Q: What does DFT (r2SCAN) give for a neutral vacant tellurium site (next to 2 Bi and 1 Sb) in a sheet of BiSbSeTe2 (20-site supercell) (remark: doubtful)?
A: The CBM depth below vacuum is 4.25 eV.

Task: estimate the DFT (PBE) result for SrCaSTe (11-20) (space group R3m) (6.6 Å thick layer).
Answer: CBM depth below vacuum 2.74 eV